PET-OMat-S (machine-learned potential) run on In2Mg6Sr in P4/mmm finished: lowest optical phonon at the zone centre (negative if imaginary) = 60.49 cm⁻¹